DFT results

Within HSE06, a (010)-oriented InGa₃N₂As₂ surface (Cm, #8) (5.4 Å film) is found to have an electron affinity of 4.32 eV.
A free-standing 2D crystal of VPt₃S₃Se₅ (Cm, #8) (2 layers) was studied in r²SCAN (remark: doubtful), where its electron affinity equals 5.22 eV.